crystal; symmetry; system; method; theoretical Eg [eV]
monoclinic C3HClTe3; P2_1/c; under 2 GPa; HSE06+D3(BJ); 1.18